Calculated properties

[ωB97M-V/C-PCM//B3LYP-D4] aqueous-phase reaction of H2F3⁻ with Ge(GeH3)(OH)2-GeH3 (Ge cluster model) that breaks the Ge-Ge bond, 3 further explicit waters, etchant at 1 mol/L, associative path (remark: this method missed its lab check): Gibbs energy of the reactant complex relative to the separated reactants (25 °C) = 36.2 kJ/mol, Gibbs energy of the first transition state relative to the separated reactants (Ge-F forms, 25 °C) = 49.3 kJ/mol, Gibbs energy of the first intermediate relative to the separated reactants (adduct, 25 °C) = 40.0 kJ/mol, Gibbs energy of the second transition state relative to the separated reactants (Ge-Ge breaks, 25 °C) = 111.2 kJ/mol, Gibbs energy of the second intermediate relative to the separated reactants (with the bond broken and a new group on the center, 25 °C) = 113.9 kJ/mol, Gibbs energy of the third transition state relative to the separated reactants (2 H transfers, 25 °C) = 117.7 kJ/mol
[ωB97X-D3(BJ)] gas-phase [SiCl(CH3)3···Si(NH2)(OSiH3)3]‡ transition state en route to Si(CH3)3(NHSi(OSiH3)3) + HCl, singlet path, step 1 of 2; second reactant: a molecular model of an amino group on oxide; surface modeled: silicon oxynitride: H-Cl distance (bond that the reaction forms) = 2.48 Å, H-Cl Mayer bond order (bond that the reaction forms) = 0.00
[RPBE//rev-vdW-DF2] CHCHCHCHCC* + O* -> CCHCHCHCC* + OH* on Cu (111): activation barrier from the separately adsorbed reactants = 0.84 eV
[DFT (r2SCAN)] underdense amorphous InGaZnO4 of density 5.24 g/cm³, O atom (of a hydroxyl; neighbours In at 2.13 Å (which has 5 O), In at 2.19 Å (6 O); H at 0.987 Å; 0.99 Å from the defect) at interstitial H (charge +1; as a hydroxyl; nearest metals In at 2.6 Å, In at 2.6 Å, In at 2.9 Å, Ga at 3.1 Å and In at 3.1 Å) (remark: not checked against measurements; a learned potential made the glass; without the cell's charged background, about 0.2 eV higher per unit of positive charge; with the core hole its sign may differ): initial-state O 1s binding-energy shift (relative to its element's mean in the defect-free film) = 0.38 eV, initial-state O 1s binding-energy shift (relative to the same atom without the defect) = 0.87 eV
[DFT (PBEsol)] polar orthorhombic (Pca21) ZrO2 with Lu on 6.25% of the cation sites and compensating vacancies on 1.56% of the O sites, (001) film at -2% biaxial strain, one quasi-random Zr30Lu2O63 cell, single domain, axis 1 the long one and 3 along the polarization as counted from fluorite (remark: not checked against measurements; functionals disagree widely): piezoelectric constant e33 = -0.74 C/m²
[ωB97M-V//ωB97X-D3(BJ)] RuF4⁺ + O + 2e⁻ channel in electron ionization of gaseous RuOF4 (remark: not checked against measurements; unsure, as CCSD(T) disagrees; a ground state's spin is unsure): thermochemical threshold energy at 0 K = 14.79 eV
[CCSD(T)//PBE0-D3(BJ)] gas-phase reaction ZnH(NEtMe) → ZnH(NHMe) + C2H4 (remark: not checked against measurements): activation enthalpy at 298 K (one step) = 267.9 kJ/mol
[LAK + Boltzmann transport with a constant relaxation time] tetragonal Al1 Ni4 Zr5 (P4/m), r2SCAN structure (remark: the same calculation in r2SCAN missed its lab check on Hall coefficients for a constant mean free path): ordinary weak-field Hall coefficient at 295 K (negative if electron-like) (field along a) = 2.42 ×10⁻¹⁰ m³/C, ordinary weak-field Hall coefficient at 295 K (negative if electron-like) (field along c) = 2.99 ×10⁻¹⁰ m³/C, ordinary weak-field Hall coefficient at 295 K (negative if electron-like) (averaged over directions) = 2.61 ×10⁻¹⁰ m³/C
[harmonic transition-state theory on r2SCAN+rVV10//rev-vdW-DF2] loss of one H atom from adsorbed CH2CHCO to the Rh(111) surface, leaving CHCHCO* and H* (remark: the same calculation in rev-vdW-DF2 missed its lab check on barriers; the slab's lower magnetic state isn't used): log10 of the forward rate constant in s⁻¹ (200 °C) = 9.5, log10 of the forward rate constant in s⁻¹ (300 °C) = 10.1, log10 of the forward rate constant in s⁻¹ (400 °C) = 10.6, log10 of the backward rate constant in s⁻¹ (300 °C, per site at unit coverages) = 7.7
[RPBE//rev-vdW-DF2] the reaction AlH(CH3)F* → AlHF* + CH3* on Al-terminated γ-TiAl(110) (remark: this method puts whole depositions too far uphill): reaction energy (each species adsorbed separately) = 0.39 eV
[ωB97M-V/SMD//B3LYP-D4 with no outer waters and a literature proton hydration energy] C9H8NO⁺ = C9H7NO + H⁺ in aqueous solution, ligand, in any protonation state: 8-hydroxyquinolinate (remark: this method missed its lab check; the method's mean absolute error on like measurements is 3.0 log units): pKa at 25 °C = 1.4, standard Gibbs energy of reaction at 25 °C = 8.1 kJ/mol
[ωB97M-V/SMD//B3LYP-D4] aqueous oxidation of the Si-Si bond of SiF-Si at a corner of a ten-atom cage cut from silicon and capped with H, as on a (111) face (a cluster model of silicon) by peracetic acid, 3 further explicit waters, etchant at 1 mol/L, multistep oxidation (remark: this method missed its lab check; in ωB97M-V/SMD it lies below a neighboring minimum, so is no barrier from that side): Gibbs energy of the first transition state relative to the separated reactants (Si-O forms and H transfer, 25 °C) = 68.1 kJ/mol
[DFT (PBEsol)] cubic Al3 Sc1 (Pm-3m), Mo at the Sc position (remark: not checked against measurements): formation energy relative to that of Mo's most stable site (extreme Al-rich limit, where a native defect costs no energy) = 0.00 eV, formation energy relative to that of Mo's most stable site (extreme Sc-rich limit, where a native defect costs no energy) = 1.62 eV, formation energy relative to that of Mo's most stable site (chemical potentials midway between their two extremes) = 0.00 eV
[ωB97M-V//ωB97X-D3(BJ)] gaseous TiF4(C2H4), name: (ethylene)tetrafluorotitanium: C 2p share of the orbital emptied by vertical ionization = 88 %, F 2p share of the orbital emptied by vertical ionization = 8 %, root-mean-square radius of the orbital emptied by vertical ionization = 1.5 Å
[PBEsol on HSE06 geometries] Ga1 N1, Ga-on-N antisite, charge +2, spin 1, about C3v symmetry, nucleus: N with 4 Ga at 1.92 to 1.95 Å, 6.41 Å from the atom with the most spin, mean of 6 alike: isotropic ¹⁴N hyperfine coupling a = 0.99 MHz, axial ¹⁴N hyperfine coupling b (A∥ = a + 2b) = 0.28 MHz, net spin on the atom (in its Voronoi cell) = 0.011 electrons
[r2SCAN ΔSCF on r2SCAN+rVV10 geometries] clean monoclinic HfO2(-111) surface, surface O atom (bonded to 2 Hf, and to Si of the adsorbate; 0.1 Å above the adsorbate-free surface's top heavy atom) beside reacted SiH2(NHtBu)2 (split into C4H12NSi (on Hf and O) and C4H10N (on Hf)), coverage 0.76 per nm² (remark: its lab check passed, but had no case like this; other products may be lower): core-level O 1s binding energy (from the vacuum level of the adsorbate-free surface, calibrated to one measured line) = 536.62 eV, core-level O 1s binding-energy shift (relative to the substrate's own line) = 1.14 eV, initial-state part of the O 1s shift (relative to the substrate's own line) = 0.43 eV, final-state (screening) part of the O 1s shift (relative to the substrate's own line) = 0.71 eV
[ωB97M-V/SMD//B3LYP-D4] the third transition state in the aqueous cleavage of the Ti-O bond of Ti(OH)3-OSi(OH)3 (a cluster model of a silicate of Ti) by HF2⁻, 3 further explicit waters, etchant at 1 mol/L, a path on which the metal first binds the new group; at this point: 2 H transfers: Ti-O Wiberg bond order (bond to the leaving group) = 0.39, intrinsic atomic orbital charge on the central Ti = 1.58 e, intrinsic atomic orbital charge on the leaving O = -0.95 e
[DFT (r2SCAN)] amorphous Ga-Zn oxide (Ga:Zn = 2:1), Zn atom (bonded to 5 O; 3.75 Å from the defect) at an O vacancy (charge 0; the missing O was bonded to 3 Ga; nearest metals Ga at 1.6 Å, Ga at 1.7 Å, Ga at 2.4 Å, Ga at 2.8 Å and Zn at 3.1 Å) (remark: such values missed their lab check; a learned potential made the glass; includes a lasting rearrangement of the glass): quadrupole coupling C_Q of ⁶⁷Zn = 28.9 MHz, field-gradient asymmetry η = 0.24
[r2SCAN+rVV10] SiCl4 adsorbed on fluorinated α-Al2O3(0001), with 5.1 terminal F and 5.1 bridging F per nm², coverage 0.73 per nm², intact: shortest nonbonded distance from adsorbate Cl to surface Al = 3.40 Å, largest change in Si-Cl bond length on adsorption = 0.022 Å
[LAK on r2SCAN geometries] amorphous In-Ga mixed oxide with a molar In-to-Ga ratio of 1:1, In atom (bonded to 5 O; 3.58 Å from the defect) at interstitial H (charge -1; as a hydroxyl; nearest metals Ga at 2.4 Å, In at 2.6 Å, In at 2.7 Å, Ga at 2.8 Å and Ga at 2.9 Å) (remark: such values missed their lab check, which had only other elements; a learned potential made the glass; the structure isn't a minimum in HSE06; metals trap two of the electrons, and in HSE06 such forms are almost never as stable as charge +1; includes a lasting rearrangement of the glass): quadrupole coupling C_Q of ¹¹⁵In = 237 MHz
[HSE06-D3(BJ)//r2SCAN+rVV10] dried amorphous SiO2, with strained, exposed Si and 1.4 free OH per nm², reaction HfCl4 → HfCl3* + Cl* at a full inhibitor layer of aniline (bound by aniline → C6H6N* + H*; 1.4 per nm²), 1.45 nm² cell (remark: not checked against measurements; an unconfirmed saddle; one patch of a glass that a learned potential made; the slab has a lower form): transition-state energy (relative to the separated reactants) = 0.02 eV, activation barrier (from the adsorbed state) = 1.34 eV, shift of the transition-state energy by the inhibitor (inhibited less uninhibited surface, each at its best site) = 1.11 eV
[B2GP-PLYP-D3(BJ)//ωB97X-D3(BJ)] reaction GeClBr3(g) + e⁻ → GeClBr2(g) + Br⁻(g) (remark: not checked against measurements): thermochemical threshold energy at 0 K = -0.13 eV
[r2SCAN ΔSCF on r2SCAN+rVV10 geometries] bare cubic TaN(100), distorted, C atom (bonded to 3 H and Al) of intact adsorbed AlMe3, coverage 0.65 per nm² (remark: not checked against measurements; the thin slab distorts; the surface is metastable, as it has a lower form; the slab is probably too thin, so it may be 0.4 eV off): core-level C 1s binding-energy shift (relative to C bonded to 3 H and Al in gaseous AlMe3, after adding the adsorbate-free surface's work function) = -1.86 eV, initial-state part of the C 1s shift (relative to C bonded to 3 H and Al in gaseous AlMe3, after adding the adsorbate-free surface's work function) = 0.28 eV, final-state (screening) part of the C 1s shift (relative to C bonded to 3 H and Al in gaseous AlMe3, after adding the adsorbate-free surface's work function) = -2.14 eV
[transition-state theory with Eckart tunneling on r2SCAN-D4//ωB97X-D3(BJ)] oxo-transfer reaction MoO2Cl2 + CO → MoOCl2 + CO2 in the gas phase (remark: the same calculation in ωB97M-V missed its lab check on rates; needs a change of spin, so may be far slower): log10 of the rate constant in cm³ molecule⁻¹ s⁻¹ (100 °C, singlet path, high-pressure limit) = -27.0, log10 of the rate constant in cm³ molecule⁻¹ s⁻¹ (200 °C, singlet path, high-pressure limit) = -24.1, log10 of the rate constant in cm³ molecule⁻¹ s⁻¹ (300 °C, singlet path, high-pressure limit) = -22.2, log10 of the rate constant in cm³ molecule⁻¹ s⁻¹ (400 °C, singlet path, high-pressure limit) = -20.9